Simulation summary

DFT-PBEsol run on MgAlPO5 in P21/c finished: mean Al–neighbor distance (4 nearest neighbors) = 1.754 angstrom
DFT-r2SCAN run on Al3In3Ga2P6As2 in No. 1 finished: mean Al–neighbor distance (4 nearest neighbors) = 2.398 angstrom
DFT-PBEsol run on In4AlGaP2As4 in No. 1 finished: mean Al–neighbor distance (4 nearest neighbors) = 2.444 angstrom
DFT-PBE run on ordered In0.25Al0.75P in No. 8 finished: mean Al–neighbor distance (4 nearest neighbors) = 2.400 angstrom